Simulation summary

Within r2SCAN+rVV10, Hg8Bi (C2/m) is found to have a D_calc of 12.74 g/cm3, an E_coh of 0.92 eV per atom and a DOS(EF) of 0.31 per eV per atom.